Calculated properties

[GAM] Zr2PdAl3 [P63/mmc, no. 194]: density of states within about 0.4 eV of the Fermi energy = 0.853 states/eV per atom
[HSE06] Sn4Bi2P [R-3m], (10-11) surface, 7.4 Å film: calculated VBM–CBM gap = 0.00 eV
[PBEsol] B2 ruthenium monosilicide, point defect Ir(Ru), sublattice concentration 1/16: density of states within about 0.4 eV of the Fermi energy = 0.226 states/eV per atom
[LDA] InCu3Ga4O8 [Pmm2, no. 25], neutral point defect V(Cu) (site 2 of 3), 32-atom supercell, elemental reference states (remark: doubtful: it includes the strain energy of another functional's geometry): formation energy E_f = 0.52 eV
[MACE-MPA-0 (machine-learned potential)] Fe5Pt3Pd2 [P4/mmm, no. 123]: minimum optical phonon frequency ω_min at the Γ point (imaginary modes negative) = 43.54 cm-1
[PBEsol] Sr3Pt4Ge2 [C2/m, no. 12] (remark: without LO-TO splitting): maximum zone-center phonon frequency (no LO-TO splitting) = 237 cm-1
[PBEsol] YAgSSe [R-3m, no. 166] (remark: without LO-TO splitting): maximum zone-center phonon frequency (no LO-TO splitting) = 297 cm-1
[SevenNet-0 (machine-learned potential)] Fe3Co2Ni7 [C2, no. 5] (remark: without LO-TO splitting): maximum zone-center phonon frequency (no LO-TO splitting) = 280 cm-1
[HSE06] WTi3Mo2C6 [C2/m, no. 12], (110) surface plane, 8.6 Å thick (remark: doubtful: it includes the strain energy of another functional's geometry): surface formation energy = 2.37 J/m^2
[PBEsol] TiCoSi [P21/m]: shortest interatomic distance d_min = 2.251 Å
[PBEsol+DMFT] MnAl [P4/mmm]: largest long-lived d-shell local moment in the paramagnetic state = 2.236 Bohr magnetons, largest unscreened (instantaneous) d-shell local moment = 2.744 Bohr magnetons
[optB86b-vdW] Ti3WAl2C2 [P3m1, no. 156]: density of states within about 0.4 eV of the Fermi energy = 0.398 states/eV per atom
[sX-LDA] Zr2Ir6B [Fm-3m, no. 225]: calculated VBM–CBM gap = 0.00 eV
[HSE06] Y2Ir4GaGe3 [P-4m2, no. 115], neutral point defect Ga(Ir) (site 2 of 3), 30-atom supercell, elemental reference states (remark: doubtful: it includes the strain energy of another functional's geometry): formation energy E_f = 1.79 eV
[r2SCAN+D3(BJ)] SbSeO [C2, no. 5], atomically thin sheet, N = 2 layers: cleavage energy = 0.41 J/m^2
[r2SCAN+SOC] Ta4W5 [P-3m1]: density of states within about 0.2 eV of the Fermi energy = 0.644 states/eV per atom
[PET-MAD-S 1.6 (machine-learned potential)] TaNb2Mo2W [C2/m, no. 12]: isotropic aggregate VS = 2.276 km s⁻¹, Debye temperature from elastic wave velocities = 296.4 K
[LDA] Ag2CuSn [Pm, no. 6] (remark: doubtful: it includes the strain energy of another functional's geometry): formation energy = 0.06 eV/atom
[PBEsol] In2Al3P3Sb2 [R3m], (11-20) surface, 4.2 Å film: valence band maximum below the vacuum level = 5.40 eV
[HSE06] silica [R-3, no. 148], point defect Ga(Si), sublattice concentration 1/12: a = 12.65 Å, unit cell dimension c = 7.450 Å, average nearest-neighbor distance at the 4-coordinate dopant site = 1.810 Å, ΔV/V (per-atom volumes) = 0.300 %
[r2SCAN+SOC] Ti2Nb3CN4 [P-6m2, no. 187], neutral point defect V(Nb) (site 2 of 2), 40-atom supercell, elemental reference states (remark: doubtful: it includes the strain energy of another functional's geometry): formation energy E_f = 3.62 eV
[PBEsol] Sn2S3, neutral Sn-on-S antisite (3-fold site) in a sheet, 30-atom cell (remark: doubtful): valence band maximum below the vacuum level = 5.24 eV
[AM05] Mg3Zn4O7 [C2, no. 5], neutral point defect V(Mg) (site 2 of 2), 28-atom simulation cell: total magnetic moment per cell = 2 Bohr magnetons, largest local spin magnetic moment μ_spin = 0.302 Bohr magnetons
[PBEsol] Ca3Ag2Zn [P4/mmm, no. 123], point defect Zr(Ca) (next to 4 Ag and 4 Zn), sublattice concentration 1/12: substitution energy = 0.28 eV
[r2SCAN] Pd5Au2Sb [I4/mmm, no. 139], (100) surface plane, 10.2 Å thick: avg. NN distance rNN = 2.739 Å, vertical distance between the film's topmost and bottommost nuclei = 8.236 Å, shortest interatomic distance d_min = 2.654 Å
[HSE06] cubic zirconium nitride, point defect Cr(Zr), doped with 6.25% chromium (remark: doubtful): total magnetic moment per cell = 2.679 Bohr magnetons
[r2SCAN+rVV10] CaLaCo4Ge4 [P4/mmm, no. 123], (101) surface plane, 3.7 Å thick (remark: doubtful): density of states within about 0.2 eV of the Fermi energy = 0.499 states/eV per atom
[PBEsol] ScPdAu4, (010) slab, ~9 Å thick, indexed on the ordered crystal's axes, outermost Au replaced by Ag: vacuum work function = 4.46 eV
[PBEsol] Zr3C2O [C2/m, no. 12]: calculated VBM–CBM gap = 0.00 eV
[HISS] Ba3Hf3As5P [Cm, no. 8]: calculated VBM–CBM gap = 0.00 eV
[PBEsol] ordered MgIn1.5Ga0.5O4 [R-3m, no. 166], point defect Pb(In), sublattice concentration 1/12 (remark: doubtful): total magnetic moment per cell = 0.481 Bohr magnetons, largest local spin magnetic moment μ_spin = 0.083 Bohr magnetons
[HSE06] Nb5Se4 [I4/m, no. 87], point defect Cl(Se), sublattice concentration 1/12: substitution energy = 1.48 eV